We ran r2SCAN on ErNi4Cd [F-43m] and found that its reflectance at 450 nm is 46 %, its reflectance at 550 nm is 62 %, its reflectance at 633 nm is 68 % and its reflectance at 650 nm is 69 %.
We ran r2SCAN+rVV10 on LiTlSn2Br6 [R3] and found that its energy separation ΔE to the next valence band is 1.32 eV.
When La<sub>2</sub>Pd<sub>2</sub>SiAs [P-6m2] is calculated with r2SCAN, the real part ε<sub>1</sub> of the complex permittivity for 633 nm light is -0.55 and the imaginary part of the dielectric function at 633 nm is 12.
We ran r2SCAN on ordered Sr<sub>0.5</sub>Ca<sub>0.5</sub>Pt<sub>5</sub> [Pmmm] and found that its n(Pt 5d) per atom summed over filled states is 9.0 and its occupied Pt 5d band centre relative to E<sub>F</sub> is -3.20 eV.